Computed values

## reaction CCHCH₂CHCCH₂CH₂CHO* + O* → CCHCH₂CCCH₂CH₂CHO* + OH* on the Ru(0001) surface
rev-vdW-DF2 results
C–H distance in the transition state, breaking bond: 1.40 Å
H-O bond length in the transition state (forming bond): 1.32 Å
imaginary frequency of the transition state (magnitude, rigid slab): 1376 cm-1
net atomic Bader charges summed over the adsorbate in the transition state: -2.04 e
ZPE correction to the forward barrier: -0.07 eV